Computed values

[r2SCAN] Na3AlP2 (Ibam): net spin moment = 0.0 Bohr magnetons per atom
[r2SCANh] Zn16GeSi7O32 (Cm): net spin moment = 0.0 Bohr magnetons per atom
[r2SCAN+rVV10] PbLa2Te4 (I-42d, No. 122): net spin moment = 0.0 Bohr magnetons per atom
[r2SCAN] Hf(CN2)2 (Pbcn, No. 60): net spin moment = 0.0 Bohr magnetons per atom
[r2SCAN+rVV10] CuGa2AsSe2 (I-4m2, No. 119): net spin moment = 0.0 Bohr magnetons per atom
[r2SCAN+rVV10] PdAuIn2 (P-3m1, No. 164): net spin moment = 0.0 Bohr magnetons per atom
[r2SCAN+rVV10] Sc4AuGa3 (P4/mmm, No. 123): net spin moment = 0.0 Bohr magnetons per atom
[r2SCAN] Ca23PdHf4O32 (Cmmm, No. 65): net spin moment = 0.0 Bohr magnetons per atom
[r2SCAN+rVV10] VAs (P63/mmc, No. 194): net spin moment = 0.0 Bohr magnetons per atom
[r2SCAN] PaSnSb (I4/mmm, No. 139): net spin moment = 0.0 Bohr magnetons per atom
[r2SCAN] MgRhSn4 (I4/mcm): net spin moment = 0.0 Bohr magnetons per atom
[r2SCAN] BaTi2O5 (C2, No. 5): net spin moment = 0.0 Bohr magnetons per atom
[r2SCAN] ZnGaAlS4 (I-4, No. 82): net spin moment = 0.0 Bohr magnetons per atom
[r2SCAN] PbGaO(BO3) (Pnma, No. 62): net spin moment = 0.0 Bohr magnetons per atom
[r2SCAN] HoTiO3Cl (C2/m, No. 12) (remark: 4f moments left out): net spin moment = 0.0 Bohr magnetons per atom
[HSEsol] Cs12Hg12InSb11Se36 (Cm, No. 8): net spin moment = 0.0 Bohr magnetons per atom
[r2SCAN] Zr4Re2N (Fd-3m, No. 227): net spin moment = 0.0 Bohr magnetons per atom
[r2SCAN] TaNi9Sb2 (Pmmn): net spin moment = 0.0 Bohr magnetons per atom
[r2SCAN] urusovite (CuAlO(AsO4)): net spin moment = 0.0 Bohr magnetons per atom
[r2SCAN+U] NiAl8W7O32 (C2, No. 5) (remark: the magnetic order is undecided): net spin moment = 0.0 Bohr magnetons per atom
[r2SCAN] Ta3Zn2N (P4132, No. 213): net spin moment = 0.0 Bohr magnetons per atom
[r2SCAN] PtAu2 (P-3m1, No. 164): net spin moment = 0.0 Bohr magnetons per atom
[r2SCAN] CrCoAs (P-62m): net spin moment = 1.4 Bohr magnetons per atom
[r2SCAN] BaNiTeO6 (P312): net spin moment = 0.0 Bohr magnetons per atom
[PBEsol] Sc2RuSi2 (C2/m, No. 12): net spin moment = 0.0 Bohr magnetons per atom
[r2SCAN] CuAu-ordered CuAlSe2: net spin moment = 0.0 Bohr magnetons per atom
[r2SCAN] tetragonal perovskite SrHfO3: net spin moment = 0.0 Bohr magnetons per atom
[r2SCAN] Mg3ZnS4 (P-43m, No. 215): net spin moment = 0.0 Bohr magnetons per atom
[r2SCAN] LiGaMo2O8 (P-1, No. 2): net spin moment = 0.0 Bohr magnetons per atom
[r2SCAN+U] Ruddlesden-Popper SrNdCoO4 (I4mm, No. 107) (remark: 4f moments left out): net spin moment = 0.0 Bohr magnetons per atom
[r2SCAN] sillenite Bi12TiO20: net spin moment = 0.0 Bohr magnetons per atom
[r2SCAN] NbNiB3 (Cmcm, No. 63) (remark: the magnetic order is undecided): net spin moment = 0.0 Bohr magnetons per atom